When HfCl4 adsorbed on a full inhibitor layer of butanethiol (bound by BuSH → C4H9S* + ½ H2; 5.0 per nm²), less one molecule per cell, on (110) face of molybdenum with a half monolayer of atomic oxygen adsorbed in threefold hollow positions (2×1 periodicity) (A = 1.82 nm², P = 10 Pa) is calculated with transition-state theory on rev-vdW-DF2//r2SCAN+rVV10 (remark: not checked against measurements; the reference layer relaxed to a lower form; with estimated vibrations), the log10(equilibrium coverage) of the molecularly adsorbed species at 250 °C, as a fraction of sites and with reactions neglected is -9.8.